DFT results

chalcopyrite GaAlAs2 in I-42d, (110) surface, 14.0 Å film
functional: HSE06
ionization potential (IP): 5.57 eV

TiNbMo4 in Cmmm, (010) surface, 14.3 Å film
functional: PBEsol
remark: doubtful
mean density of states in a window of roughly ±0.2 eV centred on EF: 1.156 states/eV per atom

GaMg3, (111) film, film thickness ~12 Å
functional: PBEsol
lattice parameter a: 6.100 angstrom
nearest-neighbor distance averaged over all atoms: 3.008 angstrom
vertical distance between the top and bottom atoms: 10.13 angstrom

K2HOBr(100) surface in P2_1/m, film thickness 12.6 Å
functional: PBE0@PBE
EA: 0.56 eV

AlCo2YC in Cmcm
functional: HSE06
mean density of states in a window of roughly ±0.4 eV centred on EF: 0.370 states/eV per atom

PdPtZrSc(110) surface in F-43m, film thickness 7.0 Å
functional: MS1
remark: doubtful: it includes the strain energy of another functional's geometry
surface energy per unit area: 1.32 J/m²

Ni10ScLa in Pmmm, neutral B(i), 24 atoms per supercell
functional: HSE06
mean density of states in a window of roughly ±0.4 eV centred on EF: 0.326 states/eV per atom
electron spin polarization in an energy window around EF: -13.01 %
total magnetic moment per cell: 8.014 μB
largest single-site spin moment (m_max): 0.795 μB

K3Rb5Pd4S4Se4 in P1
functional: r²SCAN
average distance from K to its 11 nearest neighbors: 3.509 angstrom